First-principles data

We ran HSE06 hybrid DFT on magnesium substituting for silver (Mg_Ag) (next to 10 Ag and 2 Al) in Ag2Al in #10 (site fraction 1/16) and found that its substitution energy is -0.34 eV. We ran r2SCAN meta-GGA on tin substituting for gallium (Sn_Ga) in Y5Ir2Ga in #69 (site fraction 1/4) and found that its lattice constant a is 10.90 Å, its lattice constant b is 10.90 Å, its lattice constant c is 13.36 Å, its mean distance from the doped site to its 10 nearest neighbours is 3.303 Å and its change in volume per atom is 0.978 %. When the (10-11) surface of Ir2Pd3 in R-3m (9.4 Å film) is calculated with HSE06 hybrid DFT (remark: doubtful: it includes the strain energy of another functional's geometry), the surface energy is 2.10 J/m². When sodium substituting for cadmium (Na_Cd) in CdO in #225 (12.5% Na substitution) is calculated with LAK, the density of states within about 0.4 eV of the Fermi level is 0.602 states/eV per atom. We ran r2SCAN meta-GGA on AgCu2Zn3 in #123 and found that its lattice constant a is 2.836 Å, its lattice constant c is 10.06 Å, its density is 8.852 g/cm³, its mean distance to the nearest neighbour is 2.575 Å and its shortest distance between two atoms is 2.530 Å. When a neutral vacancy on the cesium sublattice (V_Cs) in Cs2TiBr5I in #107 (36-atom cell, chemical potentials of the pure elements) is calculated with DFT-LDA (remark: doubtful: it includes the strain energy of another functional's geometry), the formation energy is 4.71 eV. When Cu3AgNb4O12 in #1 is calculated with DFT (PBEsol) (remark: doubtful), the hole mass (harmonic mean over directions) is 2.779 m_e. When CrAl2 in I41/amd is calculated with r2SCAN meta-GGA, the formation energy is -0.12 eV per atom.